DFT results

Sc6ZnSe5 (C2/m), V_Sc^× center (site 2 of 2), 36 atoms per supercell | PBEsol | DOS near E_F (about ±0.4 eV): 0.450 states/eV per atom
PdNi4Cu3 (P2/c) | r2SCAN+rVV10 (remark: doubtful: the average over energy may be far from the value at the Fermi level itself, and can even change the other way) | spin polarization near E_F: -62.82 %
Ba3SrNb2O9 (P-3m1), Re_Nb center, x_Re = 16.7% | PBEsol | net μ_spin per cell: 2 μ_B
Na2LaSbTe4 (P2/m) | PBEsol | mean atomic volume: 32.3 Å³ per atom
Ca4Pd2Au (R-3m), neutral Pd vacancy, 28-atom cell, from the pure elements | r2SCAN+SOC (remark: doubtful: it includes the strain energy of another functional's geometry) | formation enthalpy: 1.56 eV
YZrAs (I4/mmm), Y_i^× center, 30-atom supercell, elemental reference states | vdW-DF3-opt2 (remark: doubtful: it includes the strain energy of another functional's geometry) | formation enthalpy: 4.68 eV
Ni3Au2In2 (R-3m), (0001)-oriented surface, 20.0-Å-thick slab | r2SCAN+rVV10 | DOS near E_F (about ±0.2 eV): 0.519 states/eV per atom
NbPdSi (Pnma), (110) surface, 8.1 Å film | HSE06 (remark: doubtful: it includes the strain energy of another functional's geometry) | surface energy per unit area: 2.41 J/m2
Hf4TaSe5Te5 (P3m1), neutral Te vacancy (site 3 of 5), 45-atom cell | HSE06+D3(BJ) (remark: doubtful: the cells may differ in a second way, such as a distortion that only some of them made, so their differences needn't come from the stated change) | DOS near E_F (about ±0.4 eV): 0.228 states/eV per atom
AcOCl (P4/nmm), (100) surface, 4.2 Å film | PBEsol | EA: 2.13 eV
Mg3HfPd4 (P4/mmm), (110)-oriented surface, 4.6-Å-thick slab | r2SCAN | mean nearest-neighbour (NN) spacing: 2.640 Å | distance between the top and bottom atomic planes of the slab: 2.509 Å | minimum nearest-neighbour distance: 2.624 Å
HfTaVC2 (R3m), (11-20)-oriented surface, 7.8-Å-thick slab | r2SCAN+D3(BJ)-ATM | DOS near E_F (about ±0.2 eV): 0.509 states/eV per atom
YCu2As2 (P-3m1) | rev-vdW-DF2 | DOS near E_F (about ±0.4 eV): 0.444 states/eV per atom
UWC2 (Pnma) | r2SCAN | DOS near E_F (about ±0.4 eV): 0.934 states/eV per atom
Hf2ZrTiO8 (C2/m) | DD-RSH-CAM | calculated largest E_g near the Fermi energy: 5.255 eV | calculated energy separation between the highest filled and lowest empty states: 5.255 eV
TiSn3NbS10 (P3m1), neutral Ti-on-Sn antisite (site 2 of 3), 45-atom cell, from the pure elements | r2SCAN (remark: doubtful: it includes the strain energy of another functional's geometry) | formation enthalpy: -2.60 eV
AgSO4 (I-4), (100) surface, 11.7 Å film | HSEsol | calculated band gap E_g: 0.00 eV
ordered Ga0.8Al0.2As (I-4), (100)-oriented surface, 13.5-Å-thick slab | PBEsol | calculated band gap E_g: 0.80 eV [experimental value: Ga0.8Al0.2As (alloy, F-43m): band gap 1.7 eV (film, host layers of quantum well solar cell)]
AgIn5 (Cmmm), (010)-oriented surface, 19.6-Å-thick slab | LDA | calculated band gap E_g: 0.00 eV
Mg9Si5 (P63/m), Pt_Si center (site 3 of 3), site fraction 1/10 | PBEsol | substitution energy E_sub: -1.26 eV
NbNi2Te2Se (P21/m), two-dimensional crystal, 1L | HSE03+SOC (remark: doubtful) | WF: 4.93 eV
Rb2Mo3As3 (P-6m2), Cs_Rb center (site 1 of 2), site fraction 1/8 | PET-OMat-S (machine-learned potential) | substitution energy E_sub: -0.07 eV
Nb6VPt (I4/mmm), (100)-oriented surface, 11.4-Å-thick slab | optB88-vdW | DOS near E_F (about ±0.2 eV): 1.055 states/eV per atom
TaMoIr2 (P4/mmm), V_Ir^× center, 32-atom supercell, elemental reference states | HSE06 (remark: doubtful: it includes the strain energy of another functional's geometry) | formation enthalpy: 4.10 eV